Simulation summary

At the PBEsol level, K2CdSnS4 [I-4, #82] (remark: doubtful: the cell is unstable against strain in DFT) shows an elastic constant C11 of 58.11 GPa, an elastic constant C12 of 21.67 GPa, an elastic constant C13 of 19.27 GPa, an elastic constant C33 of 19.34 GPa and an elastic constant C44 of 9.94 GPa.